Computed values

r2SCAN run on Pd5Cu2Sn in I4/mmm finished: average QTAIM atomic volume of Pd = 16.0 Å3, average QTAIM atomic volume of Cu = 11.9 Å3, average QTAIM atomic volume of Sn = 14.8 Å3
r2SCAN run on cubic disilver chromate in Fd-3m, cubic finished: average QTAIM atomic volume of Ag = 16.0 Å3, average QTAIM atomic volume of Cr = 7.3 Å3, average QTAIM atomic volume of O = 12.9 Å3
r2SCAN run on tetragonal Fe1 N1 Ni2 Zn1 in P4/mmm, tetragonal finished: average QTAIM atomic volume of Fe = 10.5 Å3, average QTAIM atomic volume of Ni = 10.9 Å3, average QTAIM atomic volume of Zn = 12.7 Å3, average QTAIM atomic volume of N = 7.9 Å3
r2SCAN run on monoclinic Ac1 Ge1 O5 Sc1 in C2/c, monoclinic finished: average QTAIM atomic volume of Sc = 8.5 Å3, average QTAIM atomic volume of Ac = 21.4 Å3, average QTAIM atomic volume of Ge = 8.0 Å3, average QTAIM atomic volume of O = 14.9 Å3
r2SCAN run on Ba6Sr2Au in Fm-3m finished: average QTAIM atomic volume of Ba = 51.8 Å3, average QTAIM atomic volume of Sr = 87.5 Å3, average QTAIM atomic volume of Au = 49.9 Å3
r2SCAN run on cubic Tm6 Zn23 in Fm-3m, cubic finished: average QTAIM atomic volume of Tm = 17.8 Å3, average QTAIM atomic volume of Zn = 16.2 Å3
r2SCAN run on orthorhombic B1 Ge1 Zr3 in Cmcm, orthorhombic finished: average QTAIM atomic volume of Zr = 16.0 Å3, average QTAIM atomic volume of Ge = 26.1 Å3, average QTAIM atomic volume of B = 17.5 Å3
r2SCAN+rVV10 run on C9H9N3O2S2 in P-1 finished: average QTAIM atomic volume of C = 10.1 Å3, average QTAIM atomic volume of H = 6.1 Å3, average QTAIM atomic volume of O = 17.4 Å3, average QTAIM atomic volume of N = 14.4 Å3, average QTAIM atomic volume of S = 14.0 Å3